r2SCAN+SOC predicts that the (10-11) face of SrZn2 [P6/mmm] (t_film = 14.2 Å) has a density of states within about 0.2 eV of the Fermi level of 0.799 states/eV per atom.